{"formula": "[Ba(C5H7O2)(H2O)7]+ in aqueous media", "case": "distorted capped square antiprismatic, singlet, ligand bound by 2 carbonyl O; ligand, in any protonation state: acetylacetonate", "xc": "B3LYP-D4/C-PCM with no outer waters", "shortest bond length from Ba to the ligand's carbonyl O [Å]": 2.702, "longest bond length from Ba to the ligand's carbonyl O [Å]": 2.737, "shortest bond length from Ba to water [Å]": 2.818, "longest bond length from Ba to water [Å]": 2.999}